{"compound": "monoclinic zirconium oxide", "system": "H–Mg complex (H(i)–Mg(Zr))", "method": "PBE0", "(3-/-) transition level above the valence band [eV]": 4.95}
{"compound": "monoclinic C12H10Li2N4O10", "space_group": "P2_1/m, monoclinic", "method": "r2SCAN+rVV10", "exfoliation energy [meV/Å^2]": 21.8, "E_exfoliation [meV/atom]": 24, "ionisation energy I of the free-standing layer [eV]": 6.88, "electron affinity of the monolayer [eV]": 4.02}
{"compound": "tetragonal AgMg2GaTe4", "space_group": "I-42m, tetragonal", "system": "missing Mg atom (v(Mg))", "method": "hybrid DFT (HSE06)", "remark": "further charges may be stable", "(2-/-) double acceptor level above the valence band [eV]": 0.76, "(2-/-) double acceptor level below the conduction band [eV]": 1.42}
{"compound": "orthorhombic digold trioxide(111) surface", "space_group": "Fdd2, orthorhombic", "system": "O termination above Au, from the bulk band edges", "method": "DFT (r2SCAN)", "conduction band minimum below the vacuum level [eV]": 5.8}
{"compound": "zinc-blende InAs", "space_group": "F-43m", "system": "Li on In's site", "method": "r2SCAN+rVV10 with HSE06 band edges", "remark": "further charges may be stable", "(-/0) acceptor level above the valence band [eV]": 0.02, "(-/0) acceptor level below the conduction band [eV]": 0.40, "(2-/-) double acceptor level above the valence band [eV]": 0.09, "(2-/-) double acceptor level below the conduction band [eV]": 0.34}
{"compound": "hexagonal YZn3N3", "space_group": "P6_3/mmc, hexagonal", "system": "interstitial H (H(i))", "method": "hybrid DFT (HSE06)", "(0/+) donor level above the valence band [eV]": 1.84, "(0/+) donor level below the conduction band [eV]": 0.00}
{"compound": "orthorhombic SrSi2O5", "space_group": "Cmce, orthorhombic", "system": "vacancy-mediated Sr self-diffusion, ion charge: 2, path: the easiest", "method": "r2SCAN on a learned potential's paths", "migration energy barrier [eV]": 2.69}
{"compound": "Ba3V2O8", "space_group": "R-3m", "method": "DFT (r2SCAN)", "V–O nearest-neighbor distance [angstrom]": 1.70, "Ba–O nearest-neighbor distance [angstrom]": 2.62}